Simulation summary

crystal	case	method	remark	barrier for the whole wall to move one step [mJ/m²]
LiNbO<sub>3</sub> (space group R3c), 180° domain boundary on (11-20)	Y-wall, -1% biaxial strain in the plane normal to the polar axis	HSE06 on r2SCAN+rVV10 geometries	not checked against measurements; may be too high, as this method prefers another route	43.0